Calculations on the reaction SiH2I2* → SiH2I* + I* on Mo/Si-terminated tetragonal MoSi2(110) with optB88-vdW//rev-vdW-DF2 (remark: the same calculation in rev-vdW-DF2 missed its lab check; it probably has a faster way to split; further bonds break past the saddle) yield an activation energy (E_a) relative to the adsorbed reactant state of 0.17 eV and a transition-state energy relative to the gas-phase reactant of -2.54 eV.

With RPBE//r2SCAN+rVV10, we obtain for Cl/Si0.5Ge0.5(100)-p(2×2) (buckled dimers) at 9.8 Cl nm⁻², from the clean surface (surface unit cell of 1.23 nm²) (remark: a rebuilt layer, which a real surface needn't reach; one random arrangement of the alloy; r2SCAN+rVV10 missed its lab check on level shifts) a shift of the vacuum level from the unmodified surface, relative to the potential deep in the slab of 0.39 eV.